DFT results

Calculations on rhombohedral Au3TeSe3Br (#160) with PET-OMat-S (machine-learned potential) yield a G_H of 7.91 GPa, a Hill Young's modulus E_H of 20.31 GPa, a stiffness matrix element C11 of 63.44 GPa, a stiffness matrix element C12 of 26.46 GPa, a stiffness matrix element C13 of 9.11 GPa and a stiffness matrix element C33 of 6.80 GPa.

Calculations on orthorhombic LaCaNiCu (#38) with PET-OMat-S (machine-learned potential) yield a G_H of 18.53 GPa, a Hill Young's modulus E_H of 49.00 GPa, a ν (Hill average) of 0.322, an isotropic aggregate V_P of 3.627 km s⁻¹, a speed of sound (shear waves, polycrystal) of 1.858 km s⁻¹ and a Debye temperature Θ_D from the average sound velocity of 217.0 K.